magnesium cobalt oxide (MgCo2O3) (C2/m, #12) by DFT-PBEsol -> total magnetic moment per atom 1.00 Bohr magnetons per atom
Mn3FePt4 intermetallic (P4/mmm, #123) by optB88-vdW (remark: not the ground state) -> total magnetic moment per atom 2.05 Bohr magnetons per atom
Ta2Mn4FeIr intermetallic (Pm, #6) by DFT-HSE06 (remark: not the ground state) -> total magnetic moment per atom 1.77 Bohr magnetons per atom
body-centered cubic rhodium metal by DFT-PBEsol (remark: doubtful) -> total magnetic moment per atom 0.40 Bohr magnetons per atom
yttrium manganese gallium carbide (Y2Mn2Ga2C) (C2/m, #12) by DFT-PBEsol -> total magnetic moment per atom 0.14 Bohr magnetons per atom
YMnFeSi2 (F222), at 3 GPa by DFT-PBEsol -> total magnetic moment per atom 0.51 Bohr magnetons per atom
iron platinum silicide (FePtSi) (P6_3/mmc, #194) by DFT-HSE06 -> total magnetic moment per atom 1.11 Bohr magnetons per atom
cubic double perovskite barium gadolinium niobate by DFT-PBEsol -> total magnetic moment per atom 0.70 Bohr magnetons per atom
CdMnOS (Pmmn, #59), UUDD spin arrangement by OFR2 -> total magnetic moment per atom 0.00 Bohr magnetons per atom
RuCrSb2 (Pmc21), spins parallel by DFT-PBEsol -> total magnetic moment per atom 0.72 Bohr magnetons per atom
iron cobalt platinum nitride (FeCo2PtN) (P4/mmm, #123) by DFT (LDA) -> total magnetic moment per atom 1.15 Bohr magnetons per atom
Fe4PtNi intermetallic (P6/mmm, #191) by OFR2 -> total magnetic moment per atom 1.60 Bohr magnetons per atom
NpGa6 intermetallic (P4/mmm, #123) by DFT (LDA) -> total magnetic moment per atom 0.00 Bohr magnetons per atom
potassium praseodymium sulfide (KPrS2) (R-3m, #166) by vdW-DF2 -> total magnetic moment per atom 0.50 Bohr magnetons per atom
CrMnAl2 intermetallic (P4/mmm, #123) by DFT (LDA) -> total magnetic moment per atom 0.62 Bohr magnetons per atom
mercury vanadium sulfide (HgVS2) (Pmc2_1, #26), in the ferromagnetic phase by v2-sregTM -> total magnetic moment per atom 0.17 Bohr magnetons per atom
FeS6F2 (P-1, #2), AFM stacking of FM (001) layers by rev-vdW-DF2 -> total magnetic moment per atom 0.00 Bohr magnetons per atom
plutonium platinum silicide (PuPt2Si2) (P4/nmm, #129), (001)-plane biaxial strain: +1.5% by DFT-HSE06 (remark: not the ground state) -> total magnetic moment per atom 1.09 Bohr magnetons per atom
RuCo5Cu2 intermetallic (P-6m2, #187) by DFT-PBEsol -> total magnetic moment per atom 0.98 Bohr magnetons per atom
calcium iron silicide (CaFeSi2) (Cmcm, #63), at 10 GPa by DFT-PBEsol -> total magnetic moment per atom 0.00 Bohr magnetons per atom
plutonium iron boride (PuFe3B2) (P6/mmm, #191) by DFT-PBEsol (remark: doubtful) -> total magnetic moment per atom 0.48 Bohr magnetons per atom
lanthanum vanadium antimonide (La3VSb5) (P6_3/mcm, #193) by EV93 -> total magnetic moment per atom 0.18 Bohr magnetons per atom
InCuFe2S4 (I-42m) by OFR2 -> total magnetic moment per atom 0.00 Bohr magnetons per atom
francium manganese phosphide (FrMnP) (P4/nmm, #129) by DFT-PBEsol -> total magnetic moment per atom 0.00 Bohr magnetons per atom